Simulation summary

Compound & Space group & System & Theory & Remark & Result \\
\hline
Pb2SeTe & P-1 & neutral Pb-on-Te antisite (site 2 of 2), 24-atom cell & DFT-LDA & - & calculated ε(lowest unoccupied) − ε(highest occupied) 0.000 eV \\
rhombohedral Cd$_{2}$Hg$_{5}$Te$_{7}$ & No. 160 & In replacing Hg (site 3 of 5), with 20% indium & GGA-PBEsol & - & calculated ε(lowest unoccupied) − ε(highest occupied) 0.000 eV \\
cubic ordered Al$_{0.25}$Ga$_{0.75}$Sb & No. 215 & - & GGA-PBEsol & - & calculated ε(lowest unoccupied) − ε(highest occupied) 0.070 eV \\
orthorhombic ordered W$_{0.25}$Mo$_{0.75}$S$_{2}$ & No. 25 & neutral native Mo interstitial, 24 atoms/cell & rev-vdW-DF2 & - & calculated ε(lowest unoccupied) − ε(highest occupied) 0.000 eV \\
trigonal Cd$_{5}$HgTe$_{6}$ & No. 156 & neutral Cd monovacancy (site 5 of 5), 36 atoms/cell & GGA-PBE & doubtful: the moment doesn't fit the electron count, so bands are partly filled on this k-mesh & calculated ε(lowest unoccupied) − ε(highest occupied) 0.000 eV \\
trigonal ordered Zr$_{0.5}$Ti$_{0.5}$S$_{2}$ & No. 164 & neutral native S interstitial, 24 atoms/cell & DFT-LDA & - & calculated ε(lowest unoccupied) − ε(highest occupied) 0.000 eV \\
CdHgSTe & R3m & Ag substituting for Cd, 1 in 7 & PBEsol+D3(BJ)+U & - & calculated ε(lowest unoccupied) − ε(highest occupied) 0.000 eV \\
AgAlSSe & R3m & As substituting for Se, under +3% of biaxial strain in the (0001) plane (on the ordered crystal's own axes), 1 in 7 & r²SCAN+D3(BJ)-ATM & - & calculated ε(lowest unoccupied) − ε(highest occupied) 0.000 eV \\
monoclinic LiSbS$_{2}$ & No. 15 & Sn replacing Sb, 12.5% Sn-doped, +0.5% (100) epitaxial strain ({112} in tetragonal indexing) & GGA-PBEsol & - & calculated ε(lowest unoccupied) − ε(highest occupied) 0.000 eV \\
InGaPAs & P3m1 & neutral In vacancy, 36-atom cell & GGA-PBE & - & calculated ε(lowest unoccupied) − ε(highest occupied) 0.000 eV \\
monoclinic Ge$_{5}$Si & No. 8 & +1.5% in-plane biaxial strain, (11-20)-oriented (pseudocubic {110}) & GFN1-xTB (tight binding) & - & calculated ε(lowest unoccupied) − ε(highest occupied) 0.187 eV \\
monoclinic In$_{6}$PAs$_{4}$Sb & No. 6 & - & SCAN & - & calculated ε(lowest unoccupied) − ε(highest occupied) 0.059 eV \\
trigonal Mo$_{2}$S$_{2}$SeTe & No. 156 & neutral Mo monovacancy (next to 6 S), 24 atoms/cell & PBEsol0 & doubtful: the moment doesn't fit the electron count, so bands are partly filled on this k-mesh & calculated ε(lowest unoccupied) − ε(highest occupied) 0.000 eV; net spin magnetic moment per cell 1.5 μB; maximum atom-resolved spin moment 0.184 μB \\
monoclinic ordered Ga$_{0.2}$Al$_{0.8}$Sb & No. 8 & neutral Sb monovacancy (next to 3 Al and 1 Ga), 50 atoms/cell & DFT-LDA & - & calculated ε(lowest unoccupied) − ε(highest occupied) 0.000 eV \\
trigonal ordered MoS$_{1.5}$Te$_{0.5}$ & No. 156 & neutral S on the Mo site (next to 3 S and 3 Te), 24 atoms/cell & GGA-PBEsol & - & calculated ε(lowest unoccupied) − ε(highest occupied) 0.000 eV \\
trigonal Ga$_{2}$NP & No. 156 & neutral Ga monovacancy (site 4 of 6), 36 atoms/cell & PBE+D3(BJ) & - & calculated ε(lowest unoccupied) − ε(highest occupied) 0.000 eV \\